| compound | symmetry | theory | net magnetization [Bohr magnetons per atom] |
|---|---|---|---|
| α-NaFeO2-type KBiSe2 | - | DFT (r2SCAN) | 0.00 |
| Sr3B2S6 | C2/c | r²SCAN+rVV10 | 0.00 |